Task: estimate the ωB97X-D3(BJ) result for gaseous H2CS⁻ (doublet, anion of: thioformaldehyde).
Answer: distance between the carbon and sulfur atoms 1.703 Å, central atom–ligand distance d(C–H) 1.089 Å, hydrogen–carbon–hydrogen angle 117 ° and H–C–S interatomic angle 122 °

Q: What does ωB97X-D3(BJ) give for gaseous CS2 (name: carbon disulfide)?
A: The central atom–ligand distance d(C–S) is 1.546 Å and the sulfur–carbon–sulfur angle is 180 °.